First-principles data

According to RPA@PBEsol//r2SCAN+rVV10, H2S adsorbed on α-cristobalite SiO2(101) with 2.4 OSiMe3 and 2.4 OH per nm² (coverage 0.61 per nm², intact) (remark: not checked against measurements; one of several forms of this termination) has an adsorption energy (negative if bound) of -0.32 eV.